Calculated properties

According to r2SCAN+U, MnVO3 (space group Cc) has a G of 79 GPa and a Young's modulus of elasticity of 205 GPa. At the r2SCAN meta-GGA level, Hf2Ni9Ge (space group P4/mmm) shows a G of 97 GPa and a Young's modulus of elasticity of 252 GPa. At the r2SCAN meta-GGA level, Nb3VBe4B4 (space group P-6m2) shows a G of 211 GPa and a Young's modulus of elasticity of 485 GPa. According to r2SCAN meta-GGA, CuCoSe2 (space group P-42m) has a G of 22 GPa and a Young's modulus of elasticity of 56 GPa. According to r2SCAN+U+rVV10, K2VO(SeO4)2 (space group Cc) has a G of 16 GPa and a Young's modulus of elasticity of 41 GPa. According to r2SCAN meta-GGA, Mn18Be8AlSi27 (space group P4mm) has a G of 171 GPa and a Young's modulus of elasticity of 406 GPa. According to r2SCAN+rVV10, LaNdMn2As2Te2 (space group Pmm2) has a G of 31 GPa and a Young's modulus of elasticity of 79 GPa. At the r2SCAN meta-GGA level, La2Nb6W3Te3O36 (space group P-3m1) shows a G of 91.8 GPa and a Young's modulus of elasticity of 208 GPa.